Calculated properties

formula & space group & case & experiment & functional & remark & result \\
\hline
monoclinic Na$_{2}$In$_{2}$SiS$_{6}$ & No. 9 & - & band gap = 3.27 eV (monoclinic) & HSE06 hybrid DFT & - & calculated widest gap near the Fermi level 3.486 eV; calculated gap between filled and empty levels 3.486 eV \\
cubic AgSbH$_{6}$ & No. 225 & - & - & rSCAN & - & density of states within about 0.4 eV of the Fermi level 0.128 states/eV per atom \\
cubic HfIrCuAl & No. 216 & - & - & r2SCAN+SOC & - & volume 15.3 Å³ per atom \\
(110) cubic barium fluoride surface & - & d$_{slab}$ = 10.9 Å & - & HSE06 hybrid DFT & - & electron affinity 0.53 eV \\
tetragonal MoSn$_{5}$ & No. 140 & - & - & GGA-PBEsol & - & volume 23.2 Å³ per atom \\
tetragonal zinc germanate & No. 141 & Ge-site Ga, 1/4 substitution & - & GGA-PBEsol & - & substitution energy 1.11 eV \\
hexagonal Sc$_{2}$ZrAl$_{6}$ & No. 191 & Zr-site Ti, 1/6 substitution & - & DFT-LDA & - & density of states within about 0.4 eV of the Fermi level 0.404 states/eV per atom \\
rhombohedral Hf$_{4}$CrN$_{5}$ & No. 166 & neutral Cr vacancy defect, 40-atom supercell, referenced to the pure elements & - & r2SCAN meta-GGA & - & defect formation energy 0.10 eV \\
hexagonal Zr$_{5}$In & No. 189 & Zr-site Hf (next to 2 In and 10 Zr), 1/30 substitution & - & r2SCAN meta-GGA & - & density of states within about 0.4 eV of the Fermi level 0.903 states/eV per atom \\
Ba2AlSiP & P21/m & - & - & MACE-MPA-0 (machine-learned potential) & without LO-TO splitting & top optical phonon 420 cm⁻¹ \\
MgGa2 & P63/mmc & (0001) surface, 6.8 Å film & - & GGA-PBEsol & doubtful: the cells may differ in a second way, such as a distortion that only some of them made, so their differences needn't come from the stated change & density of states within about 0.2 eV of the Fermi level 0.384 states/eV per atom \\
SrRu2GeAs & I4mm & - & - & GGA-PBEsol & - & bulk modulus 98 GPa \\